[ωB97M-V/SMD//B3LYP-D4] first transition state in the aqueous cleavage of the Ge-F bond of [GeF5-F]²⁻ by water (helped by HF), 3 further explicit waters, etchant at 1 mol/L, dissociative path; at this point: Ge-F breaks and H transfer (remark: continuum solvation is poor at so high a charge): Ge-F Wiberg bond order (bond to the leaving group) = 0.03, IAO-derived charge of the germanium center = 1.96 e, net atomic charge of the leaving F from IAO population analysis = -0.59 e